Relaxed structures from a DFT study of these cases:
- a Si vacancy with added 2 H near the interface of Si2N2O on Si(001)
- a Si vacancy near the interface of Si2N2O on Si(001)

They can include metastable forms and reference structures, such as a clean host or a free molecule. Learned potentials proposed many of the starting structures, and made any amorphous part.

A periodic cell (H10N50O25Si160, charge -1, net moment 1 μB), relaxed in HSE06:
245
Lattice="11.5491 0 0 0 11.5491 0 -0.0578 0.2343 28.0609" pbc="T T T"
O 7.322 7.492 0.099
N 11.368 0.221 0.168
N 3.554 3.261 0.348
Si 6.568 11.492 0.691
Si 9.547 3.931 0.756
Si 1.429 0.28 0.891
Si 5.858 7.617 0.863
Si 1.373 7.692 0.9
Si 9.746 0.097 1.001
Si 5.128 3.673 0.96
Si 10.494 7.789 1.017
Si 2.137 3.964 1.146
Si 1.923 9.751 2.023
Si 5.859 1.796 2.137
Si 9.647 5.867 2.122
Si 5.968 9.636 2.091
Si 5.593 5.699 2.206
Si 9.582 2.06 2.263
Si 9.785 9.668 2.262
Si 1.72 2.034 2.414
Si 1.954 5.929 2.37
Si 3.916 9.745 3.381
Si 3.848 1.9 3.505
Si 7.657 5.801 3.461
Si 7.676 1.981 3.607
Si 11.51 5.748 3.613
Si 7.801 9.606 3.563
Si 0.129 9.725 3.614
Si 3.846 5.915 3.713
Si 11.412 2.023 3.755
Si 3.866 3.867 4.887
Si 7.702 3.928 4.913
Si 0.026 7.747 4.915
Si 7.704 7.695 4.913
Si 3.892 7.889 4.923
Si 3.858 11.575 4.899
Si 7.731 11.564 4.916
Si 0.004 0.051 5.019
Si 11.515 3.927 5.065
Si 1.96 0.056 6.313
Si 1.964 3.883 6.29
Si 5.776 3.924 6.269
Si 9.575 3.924 6.347
Si 9.638 7.735 6.278
Si 1.956 7.776 6.282
Si 5.795 7.789 6.307
Si 5.791 11.592 6.268
Si 9.614 11.575 6.338
Si 5.796 1.994 7.624
Si 1.976 5.822 7.623
Si 1.958 1.985 7.666
Si 9.619 1.98 7.67
Si 5.768 5.834 7.654
Si 9.629 5.842 7.683
Si 9.608 9.646 7.675
Si 1.931 9.681 7.672
Si 5.791 9.704 7.677
Si 0.017 1.993 9.006
Si 3.882 2.011 9.009
Si 7.699 1.998 9.023
Si 0.045 5.793 8.986
Si 3.853 5.809 9.034
Si 7.7 5.847 9.024
Si 0.002 9.665 9.019
Si 3.86 9.696 9.042
Si 7.698 9.691 9.052
Si 0.032 7.707 10.336
Si 0.012 11.619 10.347
Si 3.863 0.113 10.378
Si 7.712 0.087 10.39
Si 0.05 3.896 10.406
Si 3.851 3.894 10.434
Si 7.74 3.922 10.395
Si 3.847 7.739 10.367
Si 7.677 7.756 10.395
Si 1.924 0.139 11.72
Si 5.784 0.103 11.742
Si 9.658 0.097 11.721
Si 5.813 3.922 11.746
Si 1.93 7.735 11.727
Si 9.654 7.707 11.672
Si 9.674 3.892 11.777
Si 5.742 7.725 11.751
Si 1.935 3.855 11.852
Si 1.925 9.73 12.971
Si 5.687 9.691 13.019
Si 9.681 9.658 12.954
Si 5.909 2.028 13.123
Si 1.904 5.843 13.146
Si 9.644 5.84 13.111
Si 9.746 1.968 13.172
Si 5.772 5.805 13.156
Si 1.871 1.93 13.255
H 4.686 2.067 13.977
Si 7.704 9.572 14.169
Si 0.033 9.821 14.331
Si 3.759 9.788 14.397
Si 7.828 1.962 14.515
Si 3.835 5.846 14.522
Si 7.722 5.758 14.492
Si -0.022 5.874 14.514
Si -0.001 2.068 14.731
Si 7.671 11.39 15.569
Si 7.65 7.781 15.679
Si 3.778 7.862 15.704
Si 0.016 7.967 15.694
Si 3.736 11.671 15.792
H 3.241 2.93 15.926
Si 7.921 3.882 15.954
Si 0.323 4.106 16.008
Si 11.474 11.517 15.986
Si 3.811 4.258 16.27
Si 5.76 10.785 16.761
Si 9.575 8.236 16.914
Si 5.709 8.297 16.941
Si 1.879 7.928 17.138
Si 5.928 3.684 17.197
Si 9.361 11.135 17.163
Si 9.906 4.397 17.298
Si 1.93 11.152 17.253
O 9.222 1.027 18.005
N 1.907 9.502 18.048
N 1.706 6.445 18.15
N 9.098 9.599 18.064
Si 2.762 5.036 18.222
N 5.964 2.227 18.322
O 5.478 7.422 18.345
H 10.04 3.397 18.39
Si 9.762 6.576 18.453
N 6.233 4.736 18.624
Si 6.107 0.496 18.655
N 2.089 0.715 18.661
O 2.132 3.579 18.782
N 8.261 7.144 19.12
Si 5.468 6.111 19.291
Si 8.764 1.511 19.463
Si 6.493 3.326 19.532
Si 8.298 8.845 19.462
N 4.851 11.084 19.507
Si 1.946 2.199 19.599
N 3.849 5.591 19.57
Si 1.051 6.653 19.74
N 10.969 7.099 19.682
Si 1.602 9.475 19.724
Si 3.325 0.172 19.771
N 7.431 0.496 19.86
H 7.926 6.659 19.944
N 8.109 3.043 19.983
O 6.829 9.367 19.978
O 0.037 9.733 20.086
N 1.999 7.966 20.426
O 10.032 1.237 20.452
N 3.366 1.69 20.509
Si 10.81 8.456 20.739
Si 5.487 9.976 20.692
N 2.533 10.54 20.71
N 1.353 5.35 20.753
O 6.113 6.441 20.804
N 0.782 2.551 20.939
O 5.619 3.273 20.918
N 9.197 8.84 20.954
Si 3.061 5.472 21.06
N 4.688 8.61 21.441
Si 4.199 2.748 21.466
Si 7.422 0.359 21.559
Si 10.802 2.13 21.56
Si 8.354 3.286 21.671
Si 1.337 3.972 21.749
O 9.966 3.528 21.783
N 3.085 3.935 21.774
Si 3.038 8.131 21.801
N 5.916 11.182 21.924
Si 5.845 7.444 22.079
H 7.637 4.453 22.166
O 11.458 8.215 22.219
N 3.136 6.538 22.402
Si 2.347 10.71 22.368
N 8.588 10.994 22.383
N 7.933 1.792 22.498
Si 8.622 9.303 22.479
N 7.126 8.45 22.738
O 1.016 11.455 22.834
N 2.504 9.176 23.045
N 4.861 2.107 23.072
O 3.509 11.569 23.065
Si 5.06 0.278 23.19
N 10.678 1.454 23.188
H 5.78 2.545 23.199
Si 9.063 0.754 23.395
N 0.773 4.308 23.369
N 5.383 6.377 23.465
H 6.789 8.664 23.675
Si 11.04 8.09 23.767
Si 0.73 1.128 23.86
N 2.078 2.218 23.934
Si 3.767 5.974 23.917
O 7.931 6.071 23.887
N 9.679 9.153 23.926
N 10.484 6.515 23.976
Si 3.696 2.61 24.321
Si 11.255 5.09 24.344
N 3.45 4.329 24.436
Si 6.511 6 24.629
Si 1.798 3.826 24.729
Si 2.117 9.316 24.695
H 6.601 11.15 24.695
N 5.66 11.542 24.726
Si 9.175 5.954 24.861
N 0.798 8.168 24.897
H 1.611 10.634 24.929
N 8.505 11.615 24.944
N 9.848 4.367 25.03
O 6.549 4.518 25.285
N 3.198 6.83 25.32
Si 9.198 10.07 25.295
O 0.543 0.735 25.424
N 0.817 5.355 25.724
Si 1.517 6.914 25.821
O 6.425 7.176 25.756
O 3.326 9.327 25.834
N 4.125 2.004 25.891
Si 5.492 1.019 26.078
O 8.076 9.23 26.136
N 6.904 2.02 26.203
O 8.886 6.707 26.266
O 10.41 10.522 26.281
Si 8.293 1.031 26.427
N 9.824 1.774 26.362
N 1.665 3.165 26.362
Si 9.78 3.469 26.471
Si 10.996 0.496 26.552
Si 7.679 7.744 26.613
Si 3.512 7.926 26.641
Si 6.915 3.682 26.65
Si 2.969 2.368 27.146
Si 0.855 4.361 27.271
N 8.41 3.927 27.406
N 1.968 7.526 27.377
O 5.501 11.692 27.446
O 5.814 4.262 27.632
N 10.821 4.048 27.691
O 4.673 7.972 27.73
H 10.026 8.15 27.666
O 2.461 0.944 27.782
N 8.174 0.307 28.031

A periodic cell (H10N50O25Si160, charge -2), relaxed in HSE06:
245
Lattice="11.5491 0 0 0 11.5491 0 -0.0578 0.2343 28.0609" pbc="T T T"
O 7.341 7.484 0.094
N 11.33 0.228 0.164
N 3.509 3.325 0.362
Si 9.509 3.908 0.735
Si 6.543 11.5 0.679
Si 1.385 0.329 0.893
Si 5.103 3.691 0.942
Si 5.881 7.633 0.864
Si 1.365 7.759 0.913
Si 9.707 0.101 0.983
Si 10.48 7.802 1.011
Si 2.086 4.014 1.145
Si 1.899 9.805 2.038
Si 5.823 1.809 2.126
Si 9.63 5.864 2.095
Si 5.961 9.651 2.092
Si 5.585 5.71 2.191
Si 9.537 2.059 2.258
Si 9.761 9.679 2.254
Si 1.68 2.079 2.415
Si 1.929 5.974 2.368
Si 7.645 5.811 3.449
Si 3.9 9.76 3.379
Si 3.813 1.914 3.495
Si 7.636 1.991 3.602
Si 11.483 5.77 3.602
Si 7.786 9.621 3.565
Si 0.098 9.749 3.616
Si 11.371 2.04 3.75
Si 3.83 5.929 3.699
Si 3.834 0.042 4.894
Si 3.84 3.881 4.876
Si 7.679 3.94 4.905
Si 7.684 7.704 4.905
Si -0.006 7.765 4.91
Si 3.872 7.9 4.918
Si 7.704 11.579 4.915
Si 11.521 0.073 5.018
Si 11.487 3.945 5.057
Si 1.933 0.07 6.305
Si 5.766 0.06 6.264
Si 1.937 3.891 6.281
Si 5.751 3.935 6.258
Si 9.55 3.937 6.343
Si 1.929 7.787 6.273
Si 5.777 7.802 6.301
Si 9.61 7.75 6.276
Si 9.585 11.594 6.337
Si 5.768 2.007 7.619
Si 1.95 5.831 7.615
Si 5.745 5.844 7.642
Si 1.935 1.994 7.664
Si 9.59 1.994 7.671
Si 9.597 5.855 7.675
Si 1.906 9.694 7.662
Si 5.772 9.72 7.669
Si 9.581 9.662 7.67
Si -0.012 1.998 9.002
Si 3.858 2.02 9.01
Si 7.669 2.006 9.022
Si 0.013 5.8 8.975
Si 3.833 5.808 9.021
Si 7.671 5.835 9.02
Si 3.839 9.722 9.027
Si 11.526 9.687 9.011
Si 7.675 9.723 9.052
Si 0.015 7.721 10.317
Si 3.834 7.754 10.329
Si 3.85 0.121 10.385
Si 7.659 0.112 10.414
Si 0.022 3.907 10.395
Si 3.833 3.904 10.432
Si 7.671 3.912 10.411
Si 7.653 7.764 10.355
Si 0 11.627 10.357
Si 9.625 7.724 11.638
Si 9.629 0.121 11.72
Si 1.911 0.237 11.723
Si 5.729 7.726 11.712
Si 1.925 7.764 11.698
Si 5.746 0.205 11.795
Si 1.901 3.822 11.826
Si 5.763 3.808 11.795
Si 9.633 3.867 11.754
Si 9.636 9.663 12.938
Si 1.917 9.781 12.919
Si 9.589 5.839 13.047
Si 5.712 9.707 12.956
Si 1.921 5.841 13.081
Si 5.75 5.781 13.081
Si 9.695 1.974 13.211
Si 2.174 1.988 13.322
Si 5.508 2.023 13.333
Si 7.673 9.542 14.195
Si 3.785 9.697 14.312
Si 0.02 9.837 14.266
Si 7.673 1.935 14.399
Si 7.677 5.753 14.442
Si 11.508 5.979 14.383
Si 3.848 5.816 14.483
Si 0.091 2.043 14.592
H 3.942 1.123 15.484
H 3.307 2.912 15.537
Si -0.017 8.001 15.642
Si 7.661 11.39 15.559
Si 7.613 7.727 15.7
Si 3.774 7.811 15.7
Si 7.817 3.843 15.847
Si 0.033 4.164 15.831
Si 11.461 11.528 15.908
Si 3.832 11.288 16.006
Si 3.78 4.171 16.188
Si 9.56 8.23 16.891
Si 5.908 10.619 16.914
Si 5.674 8.139 17.034
Si 1.839 7.876 17.083
Si 9.376 11.128 17.126
Si 5.902 3.658 17.205
Si 9.733 4.42 17.267
Si 1.819 11.083 17.263
Si 1.788 4.7 17.357
O 9.293 0.993 18.009
N 1.865 9.433 18.006
N 9.104 9.599 18.037
N 1.65 6.345 18.06
N 6.083 2.174 18.256
H 10.035 3.374 18.268
Si 9.765 6.588 18.441
O 5.332 7.233 18.411
O 1.496 3.522 18.505
N 1.931 0.658 18.612
N 6.316 4.669 18.626
Si 6.164 0.474 18.71
N 8.26 7.168 19.082
Si 1.728 2.212 19.409
Si 5.511 5.957 19.408
Si 8.849 1.446 19.479
Si 6.636 3.239 19.494
Si 8.301 8.863 19.453
N 4.858 11.217 19.608
Si 3.313 0.344 19.701
Si 1.093 6.575 19.697
N 10.998 7.05 19.662
Si 1.644 9.456 19.699
N 7.496 0.473 19.881
H 7.911 6.69 19.905
O 6.818 9.388 19.942
N 3.365 2.05 19.972
N 8.237 3 19.966
N 4.111 5.13 19.998
O 0.077 9.667 20.074
N 2.094 7.916 20.364
O 10.115 1.168 20.456
N 2.53 10.627 20.615
Si 4.115 3.415 20.652
Si 10.83 8.404 20.724
Si 5.513 10.019 20.742
O 5.704 3.11 20.839
N 1.337 5.323 20.792
O 6.26 6.471 20.826
N 0.803 2.495 20.939
N 9.216 8.806 20.936
Si 2.997 5.477 21.233
N 4.726 8.598 21.438
Si 7.49 0.338 21.589
Si 10.842 2.072 21.587
Si 8.426 3.255 21.67
O 10.034 3.493 21.79
Si 1.34 3.905 21.781
Si 3.075 8.136 21.806
N 3.056 3.884 21.873
N 6.023 11.138 21.994
H 7.685 4.426 22.117
Si 5.903 7.452 22.094
O 11.498 8.18 22.195
Si 2.422 10.777 22.285
N 8.702 10.979 22.351
N 8.033 1.769 22.492
N 3.069 6.584 22.511
Si 8.674 9.296 22.475
N 7.165 8.468 22.746
O 1.08 11.433 22.847
O 3.61 11.712 22.766
N 2.579 9.254 22.993
Si 5.136 0.321 23.229
N 10.749 1.423 23.211
Si 9.133 0.721 23.406
N 5.165 2.031 23.395
H 6.035 2.541 23.382
N 0.8 4.263 23.438
N 5.383 6.389 23.468
H 6.782 8.798 23.63
Si 11.083 8.072 23.751
Si 0.808 1.094 23.885
O 7.947 6.049 23.871
N 9.721 9.127 23.916
N 2.192 2.136 23.963
Si 3.775 5.977 23.983
N 10.524 6.497 23.962
Si 3.865 2.609 24.299
N 3.492 4.32 24.441
Si 11.313 5.098 24.43
Si 6.526 5.981 24.616
Si 2.177 9.352 24.644
Si 1.886 3.69 24.674
Si 9.202 5.936 24.837
N 0.866 8.208 24.849
N 5.419 11.361 24.828
N 8.527 11.581 24.911
N 9.873 4.354 25.032
H 1.742 10.682 24.951
H 5.202 10.426 25.141
O 6.55 4.495 25.261
Si 9.205 10.046 25.278
O 0.56 0.719 25.447
N 3.203 6.796 25.4
O 3.436 9.303 25.743
O 6.438 7.143 25.76
N 0.686 5.518 25.869
Si 1.509 6.979 25.871
N 4.125 2.081 25.967
Si 5.424 0.991 26.069
N 6.87 1.968 26.144
O 8.089 9.2 26.117
O 8.902 6.685 26.247
N 9.796 1.745 26.33
N 1.637 3.239 26.339
O 10.414 10.497 26.276
Si 8.26 0.989 26.376
Si 10.976 0.482 26.542
Si 9.766 3.437 26.46
Si 6.885 3.63 26.616
Si 7.698 7.718 26.604
Si 3.538 7.948 26.649
Si 2.944 2.433 27.149
Si 0.806 4.415 27.263
N 8.38 3.883 27.38
N 1.981 7.664 27.39
O 5.454 11.685 27.463
O 5.796 4.222 27.607
N 10.795 3.987 27.702
O 4.704 8.018 27.728
H 10.019 8.168 27.659
O 2.405 1.014 27.787
N 8.143 0.298 28.006

A periodic cell (H10N50O25Si160, charge -1, net moment 1 μB), relaxed in HSE06:
245
Lattice="11.5491 0 0 0 11.5491 0 -0.0578 0.2343 28.0609" pbc="T T T"
O 7.322 7.491 0.1
N 11.367 0.222 0.17
N 3.553 3.262 0.348
Si 6.567 11.494 0.696
Si 9.546 3.932 0.757
Si 1.428 0.279 0.896
Si 5.857 7.62 0.865
Si 1.369 7.693 0.902
Si 9.745 0.098 1.005
Si 5.127 3.675 0.961
Si 10.49 7.791 1.018
Si 2.137 3.965 1.15
Si 1.919 9.752 2.026
Si 5.858 1.799 2.14
Si 9.643 5.868 2.122
Si 5.965 9.639 2.092
Si 5.589 5.701 2.206
Si 9.579 2.063 2.265
Si 9.782 9.669 2.264
Si 1.718 2.035 2.418
Si 1.949 5.93 2.372
Si 3.913 9.747 3.383
Si 3.846 1.903 3.509
Si 7.651 5.804 3.46
Si 7.673 1.986 3.61
Si 11.505 5.751 3.614
Si 7.796 9.611 3.563
Si 0.125 9.727 3.617
Si 3.842 5.917 3.713
Si 11.409 2.026 3.757
Si 3.861 3.871 4.889
Si 7.697 3.934 4.915
Si 0.019 7.749 4.917
Si 7.694 7.699 4.911
Si 3.886 7.891 4.924
Si 3.854 11.577 4.902
Si 7.726 11.568 4.917
Si 0 0.054 5.021
Si 11.511 3.93 5.068
Si 1.955 0.061 6.315
Si 1.96 3.886 6.292
Si 5.771 3.928 6.271
Si 9.57 3.93 6.348
Si 9.626 7.742 6.273
Si 1.95 7.78 6.282
Si 5.788 7.792 6.309
Si 5.787 11.596 6.27
Si 9.608 11.579 6.338
Si 5.787 1.998 7.626
Si 1.97 5.827 7.623
Si 1.954 1.989 7.669
Si 9.614 1.985 7.668
Si 5.758 5.837 7.658
Si 9.618 5.854 7.678
Si 9.606 9.65 7.674
Si 1.925 9.684 7.672
Si 5.782 9.707 7.679
Si 0.007 1.999 9.003
Si 3.877 2.013 9.016
Si 7.693 2 9.02
Si 0.033 5.807 8.977
Si 3.844 5.806 9.04
Si 7.691 5.847 9.025
Si -0.002 9.677 9.02
Si 3.852 9.707 9.045
Si 7.693 9.695 9.048
Si 0.039 7.717 10.334
Si 0.028 11.626 10.348
Si 3.836 0.118 10.39
Si 7.7 0.089 10.387
Si 0.049 3.914 10.388
Si 3.82 3.895 10.445
Si 7.722 3.921 10.399
Si 3.844 7.744 10.362
Si 7.673 7.76 10.391
Si 5.771 0.106 11.738
Si 5.74 7.733 11.747
Si 9.655 7.717 11.663
Si 1.936 7.763 11.736
Si 9.657 11.641 11.699
Si 1.91 0.227 11.753
Si 5.791 3.907 11.751
Si 9.674 3.885 11.758
Si 1.896 3.804 11.856
Si 5.687 9.696 13.019
Si 9.687 9.663 12.951
Si 1.944 9.78 12.961
Si 5.899 2.017 13.141
Si 1.934 5.829 13.105
Si 5.777 5.804 13.14
Si 9.636 5.834 13.086
Si 9.74 1.959 13.155
Si 2.139 1.967 13.361
H 4.689 2.042 14.017
Si 7.709 9.569 14.163
Si 0.05 9.826 14.319
Si 3.77 9.835 14.408
Si 7.834 1.934 14.501
Si 7.725 5.757 14.482
Si 0.003 5.949 14.455
Si 3.849 5.87 14.511
Si 0.067 1.965 14.596
Si 7.679 11.374 15.577
Si 7.652 7.773 15.672
Si 3.79 7.887 15.693
Si 0.024 7.987 15.704
Si 3.804 0.16 15.83
Si 11.507 4.042 15.779
H 3.108 3.023 15.931
Si 7.875 3.858 15.926
Si 11.496 11.51 15.985
Si 3.824 4.286 16.266
Si 5.782 10.751 16.786
Si 9.573 8.233 16.911
Si 5.723 8.283 16.946
Si 1.898 7.93 17.135
Si 5.908 3.653 17.212
Si 9.376 11.131 17.159
Si 1.966 11.152 17.241
Si 9.805 4.391 17.349
O 9.226 1.019 18.01
N 1.919 9.498 18.048
N 1.711 6.43 18.142
N 9.107 9.592 18.066
Si 2.797 5.05 18.248
N 5.963 2.21 18.33
O 5.486 7.399 18.344
H 10.075 3.364 18.383
Si 9.761 6.588 18.463
N 6.235 4.716 18.625
Si 6.115 0.475 18.663
N 2.093 0.716 18.658
O 2.12 3.584 18.739
N 8.261 7.144 19.131
Si 5.489 6.1 19.299
Si 8.77 1.495 19.471
Si 6.499 3.309 19.539
Si 8.301 8.849 19.465
N 4.853 11.082 19.521
Si 1.952 2.205 19.583
N 3.867 5.587 19.586
Si 1.058 6.648 19.738
N 10.973 7.09 19.685
Si 1.607 9.473 19.721
Si 3.326 0.175 19.771
N 7.436 0.489 19.871
N 8.119 3.034 19.98
H 7.942 6.667 19.966
O 6.832 9.364 19.985
O 0.04 9.724 20.082
N 2.005 7.961 20.423
O 10.042 1.228 20.454
N 3.373 1.701 20.495
N 1.364 5.344 20.747
Si 10.814 8.451 20.742
Si 5.489 9.974 20.701
N 2.531 10.542 20.709
O 6.128 6.436 20.811
N 0.789 2.553 20.929
O 5.628 3.266 20.925
N 9.202 8.839 20.957
Si 3.067 5.471 21.073
N 4.692 8.604 21.444
Si 4.204 2.744 21.47
Si 7.426 0.356 21.569
Si 10.812 2.126 21.559
Si 8.363 3.282 21.671
O 9.975 3.525 21.776
N 3.091 3.933 21.778
Si 1.342 3.967 21.751
Si 3.04 8.129 21.804
N 5.922 11.177 21.935
Si 5.852 7.441 22.085
H 7.648 4.453 22.158
O 11.463 8.209 22.22
N 3.135 6.538 22.41
Si 2.346 10.71 22.367
N 8.596 10.993 22.386
N 7.94 1.791 22.501
Si 8.628 9.302 22.483
N 7.131 8.448 22.742
O 1.017 11.456 22.835
N 2.505 9.177 23.044
N 4.862 2.105 23.076
O 3.51 11.571 23.058
Si 5.061 0.275 23.196
N 10.684 1.456 23.189
H 5.781 2.543 23.205
Si 9.07 0.754 23.4
N 0.775 4.307 23.366
N 5.385 6.374 23.466
H 6.798 8.658 23.681
Si 11.042 8.086 23.768
Si 0.734 1.127 23.865
N 2.08 2.219 23.934
Si 3.77 5.974 23.924
O 7.932 6.065 23.887
N 9.684 9.151 23.927
N 10.484 6.513 23.974
Si 3.697 2.61 24.326
Si 11.256 5.088 24.342
N 3.452 4.329 24.438
Si 6.514 5.997 24.631
Si 1.798 3.828 24.733
Si 2.116 9.315 24.695
H 6.596 11.142 24.702
N 5.657 11.537 24.732
Si 9.177 5.951 24.861
N 0.801 8.164 24.896
H 1.608 10.632 24.927
N 8.507 11.614 24.945
N 9.851 4.364 25.028
O 6.547 4.515 25.285
N 3.201 6.83 25.324
Si 9.201 10.069 25.297
O 0.545 0.734 25.427
N 0.822 5.351 25.72
Si 1.519 6.911 25.824
O 6.428 7.175 25.755
O 3.325 9.328 25.833
N 4.124 2.003 25.894
Si 5.492 1.018 26.083
O 8.078 9.229 26.134
N 6.904 2.019 26.202
O 8.887 6.706 26.265
O 10.414 10.521 26.281
Si 8.293 1.031 26.431
N 9.825 1.773 26.361
N 1.665 3.163 26.364
Si 9.781 3.468 26.472
Si 10.998 0.496 26.556
Si 7.681 7.743 26.615
Si 3.511 7.929 26.645
Si 6.914 3.68 26.652
Si 2.969 2.367 27.151
Si 0.855 4.358 27.274
N 8.41 3.926 27.404
N 1.968 7.527 27.378
O 5.5 11.693 27.45
O 5.813 4.261 27.632
N 10.82 4.049 27.69
O 4.675 7.978 27.728
H 10.023 8.154 27.667
O 2.461 0.942 27.785
N 8.173 0.307 28.032

A periodic cell (H10N50O25Si160), relaxed in HSE06:
245
Lattice="11.5491 0 0 0 11.5491 0 -0.0578 0.2343 28.0609" pbc="T T T"
O 7.347 7.479 0.098
N 11.33 0.229 0.166
N 3.509 3.324 0.369
Si 9.506 3.91 0.724
Si 6.547 11.496 0.673
Si 1.384 0.33 0.889
Si 5.104 3.692 0.936
Si 5.887 7.63 0.86
Si 1.365 7.761 0.909
Si 9.707 0.102 0.977
Si 10.481 7.804 1.002
Si 2.085 4.017 1.142
Si 1.899 9.805 2.031
Si 5.824 1.808 2.117
Si 9.629 5.865 2.082
Si 5.966 9.648 2.087
Si 9.537 2.061 2.248
Si 5.589 5.709 2.186
Si 9.762 9.68 2.243
Si 1.679 2.081 2.409
Si 1.929 5.977 2.363
Si 7.65 5.81 3.437
Si 3.903 9.759 3.365
Si 3.814 1.913 3.481
Si 7.638 1.989 3.59
Si 11.48 5.769 3.589
Si 7.791 9.618 3.555
Si 0.098 9.748 3.603
Si 11.368 2.04 3.738
Si 3.832 5.929 3.687
Si 3.836 0.041 4.877
Si 3.843 3.879 4.859
Si 7.683 3.938 4.889
Si 7.693 7.702 4.89
Si -0.008 7.764 4.891
Si 3.875 7.901 4.901
Si 7.709 11.577 4.899
Si 11.52 0.072 5.002
Si 11.486 3.945 5.04
Si 5.769 0.057 6.241
Si 5.755 3.938 6.236
Si 1.927 7.785 6.245
Si 1.933 0.067 6.282
Si 1.938 3.893 6.258
Si 9.553 3.936 6.327
Si 9.616 7.747 6.267
Si 5.784 7.803 6.274
Si 9.587 11.59 6.322
Si 1.933 1.993 7.633
Si 5.775 2.008 7.59
Si 9.592 1.992 7.649
Si 1.946 5.832 7.587
Si 5.753 5.848 7.614
Si 1.902 9.689 7.633
Si 5.781 9.716 7.641
Si 9.601 5.848 7.665
Si 9.588 9.664 7.659
Si -0.007 1.997 8.978
Si 3.86 2.021 8.966
Si 7.67 2.004 8.997
Si 0.02 5.807 8.959
Si 3.835 5.835 8.974
Si 7.67 5.842 9.004
Si -0.014 9.681 8.999
Si 3.84 9.695 8.978
Si 7.678 9.708 9.031
Si -0.013 0.086 10.337
Si 3.855 0.1 10.305
Si 0.016 7.721 10.311
Si 3.837 7.755 10.315
Si 7.658 7.76 10.35
Si 7.69 0.107 10.376
Si 0.002 3.902 10.368
Si 3.833 3.926 10.357
Si 7.688 3.909 10.382
Si 9.628 7.724 11.63
Si 1.942 0.148 11.666
Si 5.74 0.1 11.709
Si 9.63 0.104 11.72
Si 5.742 3.895 11.732
Si 5.729 7.719 11.696
Si 1.93 7.765 11.682
Si 1.921 3.92 11.761
Si 9.63 3.888 11.751
Si 9.639 9.653 12.943
Si 1.923 9.751 12.942
Si 5.71 9.673 12.972
Si 2.026 2.002 13.124
Si 5.622 1.997 13.101
Si 5.747 5.805 13.1
Si 1.929 5.875 13.099
Si 9.589 5.851 13.051
Si 9.679 1.981 13.174
Si 7.678 9.532 14.197
Si 3.79 9.689 14.33
Si 0.018 9.834 14.27
Si 7.681 5.763 14.447
Si 11.507 5.991 14.385
Si 7.644 1.926 14.493
Si 3.848 5.825 14.502
Si 0.098 2.045 14.676
H 3.959 1.11 15.519
H 3.317 2.921 15.593
Si 7.644 11.356 15.587
Si 7.613 7.729 15.717
Si 3.776 7.812 15.725
Si -0.011 8.005 15.658
Si 7.796 3.875 15.88
Si 0.041 4.196 15.855
Si 11.47 11.501 15.934
Si 3.839 11.273 16.029
Si 3.772 4.193 16.218
Si 9.563 8.23 16.903
Si 5.901 10.606 16.955
Si 1.841 7.88 17.108
Si 5.676 8.134 17.059
Si 5.894 3.663 17.244
Si 9.371 11.13 17.15
Si 9.732 4.42 17.287
Si 1.828 11.081 17.294
Si 1.79 4.716 17.395
O 9.288 0.999 18.009
N 1.869 9.434 18.017
N 9.104 9.6 18.037
N 1.647 6.354 18.076
N 6.085 2.178 18.265
H 10.04 3.356 18.262
O 5.33 7.225 18.418
O 1.495 3.518 18.504
Si 9.77 6.595 18.462
N 1.935 0.662 18.618
N 6.319 4.673 18.641
Si 6.162 0.481 18.739
N 8.257 7.172 19.076
Si 1.73 2.215 19.427
Si 5.51 5.957 19.432
Si 8.855 1.448 19.493
Si 6.644 3.24 19.514
Si 8.298 8.864 19.469
N 4.856 11.216 19.616
Si 3.314 0.346 19.723
Si 1.093 6.579 19.725
N 10.995 7.046 19.674
Si 1.64 9.457 19.718
N 7.501 0.476 19.887
H 7.898 6.694 19.896
O 6.813 9.393 19.932
N 3.371 2.054 19.972
N 8.248 3.005 19.969
N 4.111 5.127 20.006
O 0.066 9.662 20.062
O 10.129 1.166 20.45
N 2.091 7.919 20.375
N 2.522 10.63 20.622
Si 4.119 3.412 20.67
Si 10.826 8.407 20.738
O 5.709 3.108 20.849
N 1.341 5.317 20.798
O 6.269 6.474 20.833
Si 5.515 10.016 20.758
N 0.809 2.492 20.943
N 9.21 8.802 20.943
Si 3 5.474 21.248
N 4.728 8.594 21.439
Si 7.496 0.338 21.602
Si 10.848 2.066 21.594
Si 8.437 3.258 21.682
O 10.046 3.491 21.786
Si 1.342 3.9 21.797
Si 3.079 8.136 21.822
N 3.059 3.881 21.883
N 6.028 11.139 21.999
H 7.695 4.432 22.12
Si 5.905 7.451 22.109
O 11.501 8.191 22.2
Si 2.425 10.779 22.297
N 8.712 10.98 22.351
N 8.043 1.77 22.494
N 3.068 6.584 22.52
Si 8.674 9.297 22.488
N 7.161 8.477 22.75
O 3.616 11.727 22.738
O 1.082 11.432 22.854
N 2.59 9.259 23.004
Si 5.135 0.327 23.232
N 10.755 1.422 23.215
Si 9.142 0.719 23.413
N 5.168 2.037 23.397
H 6.044 2.538 23.422
N 0.801 4.26 23.443
N 5.384 6.388 23.471
H 6.775 8.812 23.632
Si 11.085 8.074 23.76
Si 0.814 1.095 23.894
O 7.948 6.054 23.869
N 9.722 9.126 23.922
N 2.196 2.137 23.966
Si 3.777 5.976 23.994
N 10.528 6.498 23.96
Si 3.868 2.611 24.306
N 3.493 4.321 24.448
Si 11.314 5.099 24.431
Si 6.529 5.978 24.619
Si 1.888 3.691 24.682
Si 2.181 9.356 24.656
Si 9.204 5.939 24.835
N 5.409 11.36 24.827
N 0.869 8.211 24.854
N 8.526 11.578 24.912
N 9.873 4.355 25.028
H 1.748 10.687 24.957
H 5.194 10.423 25.137
O 6.553 4.489 25.254
Si 9.204 10.044 25.285
N 3.206 6.799 25.404
O 0.565 0.72 25.453
O 6.438 7.136 25.766
O 3.438 9.306 25.753
N 0.691 5.515 25.867
Si 1.512 6.979 25.873
N 4.128 2.082 25.973
Si 5.422 0.986 26.071
N 6.868 1.964 26.146
O 8.087 9.199 26.122
O 8.906 6.685 26.247
N 9.796 1.743 26.329
N 1.639 3.236 26.345
O 10.414 10.497 26.281
Si 8.26 0.989 26.374
Si 10.977 0.482 26.543
Si 9.765 3.436 26.455
Si 6.883 3.627 26.611
Si 7.7 7.715 26.605
Si 3.541 7.948 26.654
Si 2.945 2.431 27.152
Si 0.804 4.414 27.261
N 8.378 3.881 27.377
N 1.983 7.662 27.393
O 5.454 11.677 27.464
O 5.796 4.225 27.603
H 10.022 8.167 27.65
N 10.794 3.987 27.7
O 4.705 8.016 27.735
O 2.41 1.012 27.792
N 8.145 0.296 28.006
